[LDA] Au₂Al, slab model of the (110) surface, thickness ~10 Å, Hg replacing the outermost Au atoms: workfunction = 4.48 eV
[r2SCAN] Sc4PdZnAl2 in R-3m, neutral Zn-on-Sc antisite (next to 4 Al, 3 Pd and 1 Zn), 32-atom cell: mean outward displacement of first-shell atoms from the defect site = -0.061 Å, largest displacement magnitude among host-lattice atoms = 0.344 Å
[r2SCAN] Cu3Au-type PtNi₃, niobium at the platinum position (Nb_Pt), substituted fraction x = 1/8: density of states within about 0.4 eV of the Fermi energy = 1.111 states/eV per atom, degree of spin polarisation around E_F = -61.20 %, total spin moment m_s of the cell = 18.12 μ_B, maximum local spin moment = 0.815 μ_B
[r2SCAN] Ru₂NiCu in P4/mmm, no. 123, neutral ruthenium antisite on the copper site (Ru_Cu), 36-atom supercell: density of states within about 0.4 eV of the Fermi energy = 1.197 states/eV per atom
[PBEsol] Ba₄SrSn₃O₁₂ in Im3̄m, no. 229, neutral barium self-interstitial (Baᵢ), 40-atom supercell: density of states within about 0.4 eV of the Fermi energy = 0.566 states/eV per atom
[LDA] Zr₃PtPd₂Zn₃ in P31m, no. 157: density of states within about 0.4 eV of the Fermi energy = 0.732 states/eV per atom
[PET-OMat-S (machine-learned potential)] MgCdIn4O8 in R3m, neutral Mg-on-In antisite (6-fold site), 28-atom cell, from the pure elements: E_f = -0.73 eV
[rVV10] SnTeS4 in P2/m, sheet, 2 layers: cleaving energy = 0.38 J m⁻²
[v2-sregTM] Mo3ReS4Se4 in Imm2, neutral Re interstitial, 24-atom cell (remark: doubtful: the cells may differ in a second way, such as a distortion that only some of them made, so their differences needn't come from the stated change): density of states within about 0.4 eV of the Fermi energy = 0.191 states/eV per atom
[r2SCAN+SOC] Sr2Pd5P2 in P4/mmm, La substituting for Sr (16-fold site), 1 in 8: density of states within about 0.4 eV of the Fermi energy = 0.336 states/eV per atom
[AM05] Tl2HgBr4 in C2/m, (001) surface, 7.7 Å film: conduction band minimum below the vacuum level = 3.03 eV
[RPA@r2SCAN] Li₃Al₂GaO₆ in C2/m, no. 12 (remark: doubtful: it includes the strain energy of another functional's geometry): mixing enthalpy with respect to R3̄m LiAlO₂ and R3̄m LiGaO₂ = 7.161 meV atom⁻¹
[r2SCAN] Ca₂MgCu₄Si₃ in P4̄m2, no. 115, antimony at the silicon position (Sb_Si) (4-fold site), substituted fraction x = 1/12: density of states within about 0.4 eV of the Fermi energy = 0.368 states/eV per atom
[PBEsol] Rh₃Pb in Fmmm, no. 69 (remark: doubtful: it relaxed to a cell whose proportions differ from the given one's by over 8%): computed electronic band gap = 0.00 eV
[optB86b-vdW] WSnS₄ in Pmmn, no. 59, atomically thin sheet, 1 monolayer (remark: doubtful: it includes the strain energy of another functional's geometry): enthalpy of formation = -0.37 eV atom⁻¹
[r2SCAN] (0001) Co₂Pt₃Ni surface in P3̄m1, no. 164, 12.9 Å thick film: surface energy σ = 1.19 J m⁻²
[PBEsol] MnCo5 in P4/mmm, (101) surface, 11.9 Å film (remark: doubtful): workfunction = 4.61 eV
[r2SCAN] NbFe₂In in Fm3̄m, no. 225, neutral indium antisite on the iron site (In_Fe), 32-atom supercell: degree of spin polarisation around E_F = -51.02 %, total spin moment m_s of the cell = 26.68 μ_B, maximum local spin moment = 2.279 μ_B
[PBEsol] Zr2TiGa2 in P4/mbm, (100) surface, 3.5 Å film: workfunction = 3.89 eV
[r2SCAN+rVV10] (100) AuSn surface in Pnma, no. 62, 17.3 Å thick film: workfunction = 4.44 eV
[PBEsol] Cs₂TlTiBr₆ in I4/mmm, no. 139, chlorine at the bromine position (Cl_Br), substituted fraction x = 1/18: ΔE_sub = -0.35 eV
[PBEsol] BaSrRhGe in R3m, no. 160: density of states within about 0.4 eV of the Fermi energy = 0.920 states/eV per atom
[HSEsol] (112̄0) SrZn₂ surface in P6₃/mmc, no. 194, 8.7 Å thick film (remark: doubtful: it includes the strain energy of another functional's geometry): surface energy σ = 0.75 J m⁻²
[PBEsol] PtNiAl₃ in P3m1, no. 156: density of states within about 0.4 eV of the Fermi energy = 0.237 states/eV per atom